formula  case  functional  remark  result
clean Cu(111) surface  reaction [C5HF6O2]* + Ru(tmm)(CO)3 → [C5HF6O2]Ru(tmm)(CO)2* + CO (Ru(tmm)(CO)3 = tricarbonyl(trimethylenemethane)ruthenium) at a full inhibitor layer of hexafluoroacetylacetone (enol) (bound by Hhfac → C5HO2F6* + ½ H2; 2.7 per nm²), 1.48 nm² of surface per supercell  optB88-vdW//r²SCAN+rVV10  not checked against measurements; the separated products may be too high  overall reaction energy, separated reactants to separated products 1.54 eV
gas-phase reaction BaEt2 → BaHEt + C2H4  -  PBE0-D3(BJ)  not checked against measurements  reaction enthalpy ΔH_r at T = 298 K 111.2 kJ/mol; reaction entropy ΔS_r (298 K, 1 bar) 152 J/(mol K)
ferroelectric strontium bismuth tantalate  Sn replacing Bi (SnBi), using elemental reference phases for the atomic chemical potentials  HSE06 hybrid DFT  not checked against measurements  energy of defect formation with the Fermi level at the gap centre -0.33 eV; preferred defect charge q with the electron chemical potential at mid-gap 1 e; defect formation energy at the valence band maximum (q = +1) -2.22 eV; defect formation energy at the valence band maximum (q = -1) 2.77 eV
cubic aluminum arsenide  Ge replacing Al (GeAl), defects of charge +1 at 1 × 10²⁰ cm⁻³, no scattering by free electrons or holes  PBEsol (partly with r²SCAN force constants) + T-matrix and Boltzmann transport  the same calculation in r2SCAN missed its lab check on dopants that give free carriers; the defect's scattering is probably a little low  300 K lattice thermal conductivity with phonon MFPs boundary-limited to 20 nm 7.23 W/(m K); 300 K lattice thermal conductivity with phonon MFPs boundary-limited to 100 nm 16.8 W/(m K); 300 K lattice thermal conductivity with phonon MFPs boundary-limited to 1000 nm 33.1 W/(m K)